DFT results

MgTe₆Zn₅ (space group P3m1), tellurium-site arsenic (site 5 of 6), 1 out of 18 by HSE06 (remark: doubtful: it includes the strain energy of another functional's geometry) → substitution energy 1.75 eV
AgBaO₂ (space group P4/mmm), neutral silver antisite on the barium site, 32-atom simulation cell, with respect to the elemental phases by PBEsol → defect formation energy 7.03 eV
NOTa (space group I4₁md) by HSEsol+SOC → calculated band gap 2.56 eV [lab value: NOTa (P21/c): band gap 2.5 eV (approximate value)]
AuIr₂Zn₃ (space group P2/m) by vdW-DF-C09 → density of states within about 0.4 eV of the Fermi level 0.233 states/eV per atom